Calculated properties

Crystal  Symmetry  Functional  Remark  Formation energy [eV atom⁻¹]
HfPdCuSn  F-43m  HSE06  -  -0.54
cubic PdAg  Fd-3m  r²SCAN  -  -0.08
InSbO3  R3m  SevenNet-0 (machine-learned potential)  -  -1.42
rhombohedral Cs$_{2}$AuH  R-3m  rSCAN  doubtful: it includes the strain energy of another functional's geometry  -0.23
Re4S5Se3  Cm  r2SCAN+D3(BJ)  -  -0.42
rhombohedral Na$_{2}$LiRhCl$_{6}$  R3  HSE06  -  -1.51
YAuAgIn  F-43m  revTPSS  -  -0.57
tetragonal Pt$_{2}$AuCu  P4/mmm  PBEsol  -  -0.02